First-principles data

Within B3LYP-D4/C-PCM with 12 explicit outer waters, aqueous [Ce(HO2)(OH)(H2O)5]⁺ (dodecahedral, doublet, ligand bound by 1 O and 1 OH, protonated at coordinated O; ligand, in any protonation state: peroxide) is found to have a mean Ce–O_ligand bond distance of 2.410 Å, a mean bond length from Ce to the ligand's OH of 2.578 Å, an average Ce–OH bond length of 2.359 Å, a d_avg(Ce–OH₂) of 2.615 Å, a number of hydrogen bonds accepted from the solute by outer-shell water molecules of 11 and a number of solute–outer water hydrogen bonds with the solute as acceptor of 6.